Task: estimate the HSE result for the (001) surface plane of Mo2 Ta5 in C2/m (slab thickness = 21.5 Å).
Answer: work function 3.71 eV

Task: estimate the HSE result for a neutral S vacancy (V_S) (next to 3 Mn) in a sheet of Mn2 S6 Ti1 (27-atom supercell) (remark: doubtful: the run may have ended in a false, metastable or unconverged electronic or spin state).
Answer: net spin moment of the cell 18 μB and largest spin moment on one atom 3.581 μB